DFT results

According to HSE06 hybrid DFT, the (11-20) face of RbGaPH (space group P3m1, No. 156) (7.9 Å film) has a distance between the film's outermost nuclei of 7.860 Å and a shortest distance between two atoms of 1.607 Å.

According to HSE06 hybrid DFT, the (100) surface of CaHOF (space group Pmn21) (7.0 Å film) has a distance between the film's outermost nuclei of 6.159 Å and a shortest distance between two atoms of 0.961 Å.

According to GGA-PBEsol, the (11-20) face of SrAl2H2 (space group P-3m1, No. 164) (6.8 Å film) has a distance between the film's outermost nuclei of 4.496 Å and a shortest distance between two atoms of 1.718 Å.

According to HSE06 hybrid DFT, the (11-20) face of CsRbHCl (space group R3m, No. 160) (4.5 Å film) has a distance between the film's outermost nuclei of 2.473 Å and a shortest distance between two atoms of 2.710 Å.

According to HSE06 hybrid DFT, the (010) face of CsHO (space group Pnma, No. 62) (8.6 Å film) has a distance between the film's outermost nuclei of 6.927 Å and a shortest distance between two atoms of 0.962 Å.

At the r2SCAN meta-GGA level, the (11-20) surface of SrHSBr (space group P63mc) (4.7 Å film) shows a distance between the film's outermost nuclei of 3.236 Å and a shortest distance between two atoms of 1.344 Å.

According to r2SCAN meta-GGA, the (100) face of HgC4N2H4Br2 (space group C2/m, No. 12) (6.0 Å film) has a distance between the film's outermost nuclei of 4.110 Å and a shortest distance between two atoms of 1.084 Å.

According to r2SCAN meta-GGA, the (100) face of Sr2NiH5 (space group I4mm, No. 107) (5.2 Å film) has a distance between the film's outermost nuclei of 4.461 Å and a shortest distance between two atoms of 1.599 Å.

According to HSE06 hybrid DFT, the (100) face of K2PtH4 (space group P4_2/mnm, No. 136) (11.1 Å film) has a distance between the film's outermost nuclei of 10.47 Å and a shortest distance between two atoms of 1.640 Å.

At the r2SCAN meta-GGA level, the (010) face of Cs2SiH2F4 (space group C2/m, No. 12) (5.9 Å film) shows a distance between the film's outermost nuclei of 4.619 Å and a shortest distance between two atoms of 1.524 Å.

At the r2SCAN meta-GGA level, the (010) face of NaHClBr (space group Cm, No. 8) (4.4 Å film) shows a distance between the film's outermost nuclei of 2.679 Å and a shortest distance between two atoms of 1.437 Å.

At the r2SCAN meta-GGA level, the (100) face of H2V2O5 (space group C2/m, No. 12) (17.9 Å film) shows a distance between the film's outermost nuclei of 16.48 Å and a shortest distance between two atoms of 1.000 Å.

At the GGA-PBEsol level, the (0001) face of ErH3O3 (space group P6_3/m, No. 176) (3.5 Å film) (remark: not the ground state) shows a distance between the film's outermost nuclei of 4.030 Å and a shortest distance between two atoms of 0.967 Å.

At the r2SCAN meta-GGA level, the (10-10) face of Mg6PtAg2 (space group P-3m1, No. 164) (8.1 Å film) (remark: doubtful: the cells may differ in a second way, such as a distortion that only some of them made, so their differences needn't come from the stated change) shows a distance between the film's outermost nuclei of 7.121 Å.

According to HSE06 hybrid DFT, the (100) surface of KPdH (space group Cmcm) (10.9 Å film) has a distance between the film's outermost nuclei of 8.047 Å and a shortest distance between two atoms of 1.722 Å.

At the HSE06 hybrid DFT level, the (11-20) face of SrMg2H6 (space group P-31m, No. 162) (10.2 Å film) shows a distance between the film's outermost nuclei of 9.399 Å and a shortest distance between two atoms of 1.798 Å.

According to r2SCAN meta-GGA, the (100) face of Hf4Rh3Zn (space group I4/mmm, No. 139) (11.6 Å film) (remark: doubtful: the cells may differ in a second way, such as a distortion that only some of them made, so their differences needn't come from the stated change) has a distance between the film's outermost nuclei of 10.16 Å.

According to HSE06 hybrid DFT, the (11-20) face of RbGaSbH (space group P3m1, No. 156) (8.7 Å film) has a distance between the film's outermost nuclei of 8.817 Å and a shortest distance between two atoms of 1.598 Å.

At the HSE06 hybrid DFT level, the (010) face of CsHS2O7 (space group P-1, No. 2) (7.6 Å film) shows a distance between the film's outermost nuclei of 7.017 Å and a shortest distance between two atoms of 1.013 Å.

According to r2SCAN meta-GGA, the (11-20) face of AgF2H (space group R-3m, No. 166) (9.2 Å film) has a distance between the film's outermost nuclei of 7.258 Å and a shortest distance between two atoms of 1.135 Å.

At the r2SCAN meta-GGA level, the (010) surface of Ba4Ag2N (space group P21/m) (11.5 Å film) (remark: doubtful: the cells may differ in a second way, such as a distortion that only some of them made, so their differences needn't come from the stated change) shows a distance between the film's outermost nuclei of 11.45 Å.

According to r2SCAN meta-GGA, the (100) surface of Ti2CuH2 (space group I4/mmm) (7.8 Å film) has a distance between the film's outermost nuclei of 6.733 Å and a shortest distance between two atoms of 1.834 Å.

According to r2SCAN meta-GGA, the (100) face of NaSr3Sb2H (space group Immm, No. 71) (7.1 Å film) has a distance between the film's outermost nuclei of 5.940 Å and a shortest distance between two atoms of 2.320 Å.

At the HSE06 hybrid DFT level, the (010) face of ordered Cs0.2K0.8H (space group C2/m, No. 12) (8.1 Å film) shows a distance between the film's outermost nuclei of 6.712 Å and a shortest distance between two atoms of 2.614 Å.